{"formula": "Ca3Cu7MgZn", "sg": "#160", "xc": "r²SCAN", "E_form [eV per atom]": -0.1}
{"formula": "Sr5Ta3SbO15", "sg": "#156", "xc": "LAK", "remark": "doubtful: it includes the strain energy of another functional's geometry", "excess enthalpy over a mechanical mixture of P-3m1 Sr5Ta4O15 and P-3m1 Sr5Sb4O15 [meV atom⁻¹]": 0.390}